First-principles data

aqueous scission of the Si-Si bond in Si(OH)$_2$-Si by F⁻ together with NH$_4$⁺ on the edge of a 10-atom silicon cage terminated with H, a cluster model of Si (100), microsolvated by 3 additional H2O, c(preassociated etchant) = 1 mol/L, associative path by ωB97M-V/SMD//B3LYP-D4 (remark: this method missed its lab check; the change with temperature is unreliable) -> Gibbs free energy barrier at 80 °C (largest rise from the reactants or any preceding minimum) 44.4 kJ/mol, log10 of the reaction rate per bond in 1/s from the Eyring equation at 80 °C with the preassociated etchant complex at 1 M 6.3
the aqueous cleavage of the Si-O bond of SiF3-OSi(OH)3 (a cluster model of SiO2) by H2O2 (keeping its O-O bond), 3 further explicit waters, etchant at 1 mol/L, associative path by ωB97M-V/SMD//B3LYP-D4 (remark: this method missed its lab check; the change with temperature is unreliable) -> Gibbs free energy barrier at 80 °C (largest rise from the reactants or any preceding minimum) 69.2 kJ/mol, log10(k$_{Eyring}$/s⁻¹) per bond at 80 °C with 1 mol/L etchant 2.6
water attack on cluster-modeled GeO$_2$ (Ge(OH)$_3$-OGe(OH)$_3$) with Ge-O bond rupture in aqueous solution, associative route in pure H₂O, 4 explicit waters in addition to the reactants by ωB97M-V/SMD//B3LYP-D4 (remark: this method missed its lab check; the change with temperature is unreliable) -> Gibbs free energy barrier at 80 °C (largest rise from the reactants or any preceding minimum) 65.4 kJ/mol, base-10 logarithm of the per-bond Eyring rate (s⁻¹) in neat water at 80 °C 3.2, Gibbs free energy barrier at 160 °C (largest rise from the reactants or any preceding minimum) 85.4 kJ/mol, base-10 logarithm of the per-bond Eyring rate (s⁻¹) in neat water at 160 °C 2.7
aqueous-phase scission of the Si-O linkage by F⁻ in the Si(CH$_3$)F$_2$-OSiH$_3$ cluster representing a low-κ organosilicate dielectric, 3 added explicit waters, c(etchant) = 1 mol/L, along the associative path by ωB97M-V/SMD//B3LYP-D4 (remark: this method missed its lab check; the change with temperature is unreliable; rough, as its top isn't a saddle) -> Gibbs free energy barrier at 80 °C (largest rise from the reactants or any preceding minimum) 86.9 kJ/mol, log10(k$_{Eyring}$/s⁻¹) per bond at 80 °C with 1 mol/L etchant 0.0
Ge–Si bond cleavage in Ge(SiH$_3$)(OH)$_2$-SiH$_3$ (a cluster model of SiGe) by OH⁻ in aqueous solution, 4 added explicit waters, c(etchant) = 1 mol/L, along the associative path by ωB97M-V/SMD//B3LYP-D4 (remark: this method missed its lab check; the change with temperature is unreliable; ωB97M-V's barriers for Ge and SiGe are far above those from measured etch rates) -> Gibbs free energy barrier at 80 °C (largest rise from the reactants or any preceding minimum) 81.6 kJ/mol, log10(k$_{Eyring}$/s⁻¹) per bond at 80 °C with 1 mol/L etchant 0.8
Ge–O scission by HF$_2$⁻(aq) in the Ge(OH)$_3$-OSiH$_3$ cluster representing the oxide of SiGe, 6 added explicit waters, c(etchant) = 1 mol/L, along the associative path by ωB97M-V/SMD//B3LYP-D4 (remark: this method missed its lab check; the change with temperature is unreliable) -> Gibbs free energy barrier at 80 °C (largest rise from the reactants or any preceding minimum) 50.4 kJ/mol, log10(k$_{Eyring}$/s⁻¹) per bond at 80 °C with 1 mol/L etchant 5.4
Si(C$_2$H$_5$)(CH$_3$)$_2$-OSiH$_3$ cluster (model of a silylated oxide or low-k film) undergoing Si-O bond scission by water in aqueous solution, in neat water with 3 additional explicit waters, direct route without adduct formation by ωB97M-V/SMD//B3LYP-D4 (remark: this method missed its lab check; the change with temperature is unreliable) -> Gibbs free energy barrier at 80 °C (largest rise from the reactants or any preceding minimum) 144.0 kJ/mol, base-10 logarithm of the per-bond Eyring rate (s⁻¹) in neat water at 80 °C -8.4, Gibbs free energy barrier at 160 °C (largest rise from the reactants or any preceding minimum) 155.6 kJ/mol, base-10 logarithm of the per-bond Eyring rate (s⁻¹) in neat water at 160 °C -5.8
the aqueous cleavage of the Ti-O bond of Ti(OH)3-OTi(OH)3 (a cluster model of TiO2) by H2O2 (keeping its O-O bond), 3 further explicit waters, etchant at 1 mol/L, a path on which the metal first binds the new group by ωB97M-V/SMD//B3LYP-D4 (remark: this method missed its lab check; the change with temperature is unreliable; the metal has fewer neighbors than in many solids, so may react far more easily than its film; the metal may hold too few waters; ωB97M-V's barriers on metals are below measured ones; forms with a further bridge, which can be much lower, were left out) -> Gibbs free energy barrier at 80 °C (largest rise from the reactants or any preceding minimum) 47.1 kJ/mol, log10(k$_{Eyring}$/s⁻¹) per bond at 80 °C with 1 mol/L etchant 5.9
the aqueous cleavage of the Ge-O bond of Ge(OH)3-OGe(OH)3 (a cluster model of GeO2) by F⁻, 2 further explicit waters, etchant at 1 mol/L, associative path by ωB97M-V/SMD//B3LYP-D4 (remark: this method missed its lab check; the change with temperature is unreliable) -> Gibbs free energy barrier at 80 °C (largest rise from the reactants or any preceding minimum) 58.1 kJ/mol, log10(k$_{Eyring}$/s⁻¹) per bond at 80 °C with 1 mol/L etchant 4.3
the aqueous cleavage of the Ge-Si bond of Ge(SiH3)(OH)2-SiH3 (a cluster model of SiGe) by HF, 4 further explicit waters, etchant at 1 mol/L, direct path with no adduct by ωB97M-V/SMD//B3LYP-D4 (remark: this method missed its lab check; the change with temperature is unreliable; ωB97M-V's barriers for Ge and SiGe are far above those from measured etch rates) -> Gibbs free energy barrier at 80 °C (largest rise from the reactants or any preceding minimum) 158.5 kJ/mol, log10(k$_{Eyring}$/s⁻¹) per bond at 80 °C with 1 mol/L etchant -10.6
the aqueous cleavage of the Si-O bond of Si(OSiH3)2(O⁻)-OSiH3 (a cluster model of SiO2 in an alkali) by OH⁻, 3 further explicit waters, etchant at 1 mol/L, associative path by ωB97M-V/SMD//B3LYP-D4 (remark: this method missed its lab check; the change with temperature is unreliable; continuum solvation is poor at so high a charge) -> Gibbs free energy barrier at 80 °C (largest rise from the reactants or any preceding minimum) 89.3 kJ/mol, log10(k$_{Eyring}$/s⁻¹) per bond at 80 °C with 1 mol/L etchant -0.3
aqueous cleavage of the Si-O bond of Si(OH)3-OB(OH)3⁻ (a cluster model of borosilicate glass) by OH⁻ with N(CH3)4⁺, microsolvated by 3 additional H2O, c(preassociated etchant) = 1 mol/L, associative path by ωB97M-V/SMD//B3LYP-D4 (remark: this method missed its lab check; the change with temperature is unreliable) -> Gibbs free energy barrier at 80 °C (largest rise from the reactants or any preceding minimum) 65.6 kJ/mol, log10 of the reaction rate per bond in 1/s from the Eyring equation at 80 °C with the preassociated etchant complex at 1 M 3.2